{"compound": "HF attack on a GeH2F-SiH3 cluster representing SiGe with Ge–Si bond rupture in aqueous medium", "system": "reactants plus 3 explicit H2O, etchant conc. 1 M, direct non-adduct route", "method": "ωB97M-V/SMD//B3LYP-D4", "remark": "this method missed its lab check; ωB97M-V's barriers for Ge and SiGe are far above those from measured etch rates", "Gibbs energy barrier at 25 °C (largest rise from the reactants or any minimum reached first) [kJ/mol]": 159.3, "log10 of the Eyring rate per bond in s⁻¹ (25 °C, 1 mol/L of etchant)": -15.1, "log10 of the second-order Eyring rate constant per bond in L mol⁻¹ s⁻¹ (25 °C, dilute limit)": -15.1}
{"compound": "HF2⁻-induced Si–Si cleavage of SiH(SiH3)2-SiH3 in water (cluster model for Si)", "system": "1 M etchant, 2 more waters treated explicitly, associative channel, distinct from the lowest-lying path found", "method": "PBE0-D3(BJ)/SMD//B3LYP-D4", "remark": "this method missed its lab check", "Gibbs energy barrier at 25 °C (largest rise from the reactants or any minimum reached first) [kJ/mol]": 117.9}
{"compound": "aqueous SiH2(OH)-SnH3 + F⁻ reaction (Si–Sn cleavage, SiGeSn cluster model)", "system": "associative pathway, 3 additional explicit waters, etchant concentration 1 mol/L", "method": "ωB97M-V/C-PCM//B3LYP-D4", "remark": "this method missed its lab check; rough, as its top isn't a saddle", "Gibbs energy barrier at 25 °C (largest rise from the reactants or any minimum reached first) [kJ/mol]": 28.9, "log10 of the Eyring rate per bond in s⁻¹ (25 °C, 1 mol/L of etchant)": 7.7}
{"compound": "the aqueous cleavage of the Si-O bond of Si(OH)2F-OSi(OH)3 (a cluster model of SiO2) by F⁻", "system": "1 further explicit water, etchant at 1 mol/L, associative path", "method": "LC-ωPBE-D3(BJ)/SMD//B3LYP-D4", "remark": "this method missed its lab check; with so few waters the barrier may be far off", "Gibbs energy barrier at 25 °C (largest rise from the reactants or any minimum reached first) [kJ/mol]": 69.8, "log10 of the Eyring rate per bond in s⁻¹ (25 °C, 1 mol/L of etchant)": 0.6}
{"compound": "low-k OSG Si-O scission by HF with HCl (aqueous, cluster model Si(CH3)2(OH)-OSi(OH)3)", "system": "3 extra explicit H2O, [preassociated etchant] = 1 M, associative mechanism", "method": "LC-ωPBE-D3(BJ)/SMD//B3LYP-D4", "remark": "this method missed its lab check", "Gibbs energy barrier at 25 °C (largest rise from the reactants or any minimum reached first) [kJ/mol]": 58.2, "log10 of the Eyring rate per bond in s⁻¹ (25 °C, 1 mol/L of preassociated etchant)": 2.6}
{"compound": "the aqueous cleavage of the Si-H bond of SiH(NH2)2-H (a cluster model of hydrogen-rich nitride or polysilazane) by OH⁻", "system": "3 further explicit waters, etchant at 1 mol/L, associative path", "method": "r²SCAN-D4/SMD//B3LYP-D4", "remark": "this method missed its lab check", "Gibbs energy barrier at 25 °C (largest rise from the reactants or any minimum reached first) [kJ/mol]": 48.6, "log10 of the Eyring rate per bond in s⁻¹ (25 °C, 1 mol/L of etchant)": 4.3}
{"compound": "the aqueous oxidation of the In-P bond of In(OH)2(H2O)-PH2 (a cluster model of InP) by H2O2", "system": "2 further explicit waters, etchant at 1 mol/L, an alternative to the lowest path found, multistep oxidation", "method": "ωB97M-V/SMD//B3LYP-D4", "remark": "this method missed its lab check; probably too high, as this functional overestimates saddles with a long O-O bond; the metal has fewer neighbors than in many solids, so may react far more easily than its film; the metal may hold too few waters; ωB97M-V's barriers on metals are below measured ones", "Gibbs energy barrier at 25 °C (largest rise from the reactants or any minimum reached first) [kJ/mol]": 133.4}
{"compound": "the aqueous oxidation of the Si-Si bond of Si(SiH3)F2-SiH3 (a cluster model of silicon) by H2O2", "system": "4 further explicit waters, etchant at 1 mol/L, multistep oxidation", "method": "LC-ωPBE-D3(BJ)/SMD//B3LYP-D4", "remark": "this method missed its lab check", "Gibbs energy barrier at 25 °C (largest rise from the reactants or any minimum reached first) [kJ/mol]": 73.7, "log10 of the Eyring rate per bond in s⁻¹ (25 °C, 1 mol/L of etchant)": -0.1}